Simulation summary

Calculations on a surface Rh atom (bonded to 2 H and 9 Rh; 0.2 Å above the adsorbate-free surface's top heavy atom) beside intact adsorbed H2 on clean Rh(111) (surface coverage 1.01 nm⁻²) with r2SCAN on r2SCAN+rVV10 geometries (remark: partly dissociated, with a bond stretched by over 18%; at best metastable, as a reacted form is lower) yield a Rh Bader charge (ground state) of -0.04 e and a final-state partial charge on Rh from Bader analysis, including the charge of the core hole of -0.15 e.